According to r²SCAN, W4Ge3 (P21/m) has a magnetic moment per atom of 0.0 Bohr magnetons per atom. At the r²SCAN level, Cu2AgIn3 (P31m) shows a magnetic moment per atom of 0.0 Bohr magnetons per atom. According to HSE, FeMoO₃ (C2/m) has a magnetic moment per atom of 0.4 Bohr magnetons per atom. At the r²SCAN level, Co$_{8}$Ge (No. 139) shows a magnetic moment per atom of 1.6 Bohr magnetons per atom. At the r²SCAN level, Hf$_{2}$VRu$_{3}$ (No. 164) shows a magnetic moment per atom of 0.0 Bohr magnetons per atom. According to r²SCAN+rVV10, CrNbRuSe$_{6}$ (No. 1) (remark: the magnetic order is undecided) has a magnetic moment per atom of 0.0 Bohr magnetons per atom. According to r²SCAN, GaMoO$_{2}$ (No. 12) has a magnetic moment per atom of 0.0 Bohr magnetons per atom. According to r²SCAN, ZrSi2N4 (P21/c) has a magnetic moment per atom of 0.0 Bohr magnetons per atom. According to r²SCAN, LaTiTaN$_{4}$ (No. 14) has a magnetic moment per atom of 0.0 Bohr magnetons per atom. At the r²SCAN level, Ti4Fe3CoSb4 (P-43m) shows a magnetic moment per atom of 0.2 Bohr magnetons per atom. According to r²SCAN, AgReO4 (F-43m) has a magnetic moment per atom of 0.0 Bohr magnetons per atom. At the r²SCAN level, nickeline (NiAs) (P63/mmc) shows a magnetic moment per atom of 0.0 Bohr magnetons per atom. According to r²SCAN, AgAlO$_{2}$ (No. 119) has a magnetic moment per atom of 0.0 Bohr magnetons per atom. At the r²SCAN level, Ag$_{2}$Cd$_{5}$SnO$_{8}$ (No. 139) shows a magnetic moment per atom of 0.0 Bohr magnetons per atom. According to r²SCAN, Ir$_{5}$Bi (No. 129) has a magnetic moment per atom of 0.0 Bohr magnetons per atom. According to r²SCAN, Ti$_{6}$MnGe (No. 115) has a magnetic moment per atom of 0.1 Bohr magnetons per atom.